Simulation summary

Crystal & Symmetry & Case & Method & Remark & Surface energy [J/m2] \\
\hline
ε-SnCu$_{3}$ (100) & Pmmn, orthorhombic & 8.5 Å film & DFT-PBEsol & - & 1.08 \\
ordered TiSi$_{0.5}$Ge$_{0.5}$ (100) & C2/m, monoclinic & 4.3 Å film & PET-MAD-S 1.6 (machine-learned potential) & - & 1.07 \\
CrAgTe$_{2}$ (11$\bar{2}$0) & R3m, rhombohedral & 4.1 Å film & MACE-MPA-0 (machine-learned potential) & - & 0.24 \\
TaWN2 & Cm & (010) surface, 4.5 Å film & DFT-r2SCAN & doubtful: it includes the strain energy of another functional's geometry & 1.44 \\